DFT results

We ran RPBE//rev-vdW-DF2 on CH<sub>3</sub>C(C)C(CH<sub>3</sub>)CHO(a) → CH<sub>3</sub>C(C)C(CH<sub>3</sub>)CO(a) + H(a) on the Ru(10-15) facet (remark: not checked against measurements) and found that its ΔE<sub>r</sub> (each adsorbed species calculated separately) is -0.32 eV.